Compound & Space group & Functional & Electrons per atom (filled shells, Te 5s) & Band centre from the Fermi level (filled shells, Te 5s) [eV] & Electrons per atom (filled shells, Te 5p) & Band centre from the Fermi level (filled shells, Te 5p) [eV] & Electrons per atom (filled shells, O 2p) & Band centre from the Fermi level (filled shells, O 2p) [eV] \\
\hline
CuSbTeO6 & P-31c & r²SCAN+U & 0.8 & -11.91 & 1.3 & -7.58 & 4.9 & -4.79 \\